First-principles data

[Hf(NO3)(OH)3(H2O)3](aq), capped octahedral, singlet, ligand bound by 1 O; ligand, in any protonation state: nitrate | B3LYP-D4/C-PCM with 12 explicit outer waters | average Hf–O bond distance to the ligand: 2.324 Å | mean hafnium–oxygen distance for coordinated OH⁻: 2.059 Å | d_avg(Hf–OH₂): 2.289 Å | number of H-bonds donated to outer-shell waters: 8 | number of hydrogen bonds accepted from outer-sphere water molecules: 8